Computed values

HSE06 predicts that La on Zr's site in monoclinic ZrO2 (P21/c) (charge 0, spin 1/2, about C1 symmetry, nucleus: Zr with 7 O at 2.01 to 2.34 Å, 2.12 Å from the atom with the most spin) (remark: a lower, rearranged state exists; the isotropic part lacks core polarization) has a ⁹¹Zr dipolar hyperfine term T (A∥ = a$_{iso}$ + 2T) of -1.10 MHz.
DD-PBE0 on HSE06 geometries gives an Al dopant on a Hf site neighboring a missing O atom in ZrHfO$_{4}$ (Pc) (polar orthorhombic phase, Hf and Zr in alternate (001) planes, charge 0, spin 1/2, on the O site with 2 Hf and 2 Zr at a mean 2.19 Å, about C1 symmetry, nucleus: Zr with 6 O at 2.03 to 2.26 Å, 3.52 Å from the atom with the most spin) (remark: hardly checked against measurements for such a metal; the orbital term is left out, and may be large; the isotropic part lacks core polarization) a ⁹¹Zr dipolar hyperfine term T (A∥ = a$_{iso}$ + 2T) of -12.9 MHz.